Computed values

- Si0.5Ge0.5(100)-(2×1) fully H-terminated on the dimers, with 0.8 F per nm² on former H sites, recoil ejection of SiF from the surface, 8.598 eV recoil along the outward surface normal applied to SiF as a unit, 2 Si-Si and 1 Si-Ge surface bonds, Si 1.57 Å beneath the topmost atom, 1.22 nm² supercell, T = 0 K, single MD trajectory: r2SCAN molecular dynamics rise of the SiF (at 8.8 fs) 0.51 Å, rise of the SiF (at 19.3 fs) 1.06 Å, rise of the SiF (at 29.8 fs) 1.50 Å, rise of the SiF (at 44.8 fs) 2.05 Å, rise of the SiF (at 59.8 fs) 2.53 Å, rise of the SiF (at 77.8 fs) 3.04 Å